| crystal | system | theory | remark | lower limit of log₁₀[r_uptake(Cl-terminated Si)/r_uptake(SiO2)] at 400 °C | lower limit of log₁₀[r_uptake(Cl-terminated Si)/r_uptake(SiO2)] at 500 °C | lower limit of log₁₀[r_uptake(Cl-terminated Si)/r_uptake(SiO2)] at 600 °C | upper bound on log10 of the ratio of the uptake rate on Cl-terminated Si to that on SiO2 at 400 °C | upper bound on log10 of the ratio of the uptake rate on Cl-terminated Si to that on SiO2 at 500 °C | upper bound on log10 of the ratio of the uptake rate on Cl-terminated Si to that on SiO2 at 600 °C |
|---|---|---|---|---|---|---|---|---|---|
| Cl-terminated Si(100)-(2×1) (one Cl per dimer atom) vs. a-SiO2 (4.1 OH/nm²) | initial uptake of methylsilane with no inhibitor, precursor gas at 10 Pa | transition-state theory on r²SCAN+rVV10 (no better than guessing on published processes) | this method missed its lab check on sticking probabilities; first steps on ideal surfaces, not a film's selectivity; one patch of a glass that a learned potential made; the limits are for a further step that takes 1 s or no time; the slab has a lower form; this approach missed its lab check on selectivity; uptake on Cl-terminated Si may be too high | -11.7 | -11.9 | -12.0 | -2.5 | -2.1 | -1.8 |